DFT results

r2SCAN predicts that GaAl<sub>3</sub>PNAs<sub>2</sub> [#8] has a mean N–neighbor distance (4 nearest neighbors) of 2.028 Å and a mean P–neighbor distance (4 nearest neighbors) of 2.364 Å.

r2SCAN gives GaAl<sub>3</sub>PN<sub>2</sub>As [#6] a mean N–neighbor distance (4 nearest neighbors) of 1.969 Å and a mean P–neighbor distance (4 nearest neighbors) of 2.348 Å.